the protolytic elimination of HF from SiF4 + CH3SH to form SiF3SCH3 in the gas phase was studied in ωB97X-D3(BJ), where its Si–S internuclear separation for the new bond in the first-listed product equals 2.08 Å, its Mayer bond order of the new Si-S bond in the first product equals 1.26, its Hirshfeld atomic charge of silicon in product 1 equals 0.54 e, its d(H–F) of the new bond in the second product equals 0.93 Å and its Mayer bond order of the new H-F bond in the second product equals 0.97.